HSE06 on r2SCAN geometries predicts that an O atom (bonded to 2 In and 1 Ga; 3.59 Å from the defect) at an O vacancy holding one H (charge +1; as H on metal; the missing O was bonded to 2 Ga and 2 Zn; nearest metals Zn at 1.7 Å, Ga at 1.7 Å, Ga at 2.3 Å, Zn at 2.6 Å and Zn at 3.6 Å) in amorphous InGaZnO4 (remark: such values missed their lab check; a learned potential made the glass) has an electric quadrupole coupling constant C_Q of the O-17 nucleus of 3.52 MHz.